DFT results

[DFT-r2SCAN] NiAu2In (I4/mmm): formation energy per atom = 0.0 eV per atom
[DFT-r2SCAN] W4Rh5Zn(110) surface (P4/mmm, no. 123), slab thickness = 5.8 Å: surface energy γ = 3.1 J/m²